Simulation summary

| Compound | System | Functional | Remark | Result |
|---|---|---|---|---|
| gaseous AlHF2 | 10 Pa in 100 Pa N2 | unimolecular rate theory on ωB97M-V//PBE0-D3(BJ) | this method missed its lab check on main-group rates | decadic logarithm of the overall unimolecular decomposition rate by single-step reactions, in s⁻¹, at 100 °C -30.2; decadic logarithm of the overall unimolecular decomposition rate by single-step reactions, in s⁻¹, at 200 °C -21.3; decadic logarithm of the overall unimolecular decomposition rate by single-step reactions, in s⁻¹, at 300 °C -15.6; decadic logarithm of the overall unimolecular decomposition rate by single-step reactions, in s⁻¹, at 400 °C -11.7 |
| electron-impact cracking of CoHF gas to CoF⁺ + H + 2e⁻ | - | PBE0-D3(BJ)//ωB97X-D3(BJ) | not checked against measurements | thermochemical threshold at 0 K 11.52 eV |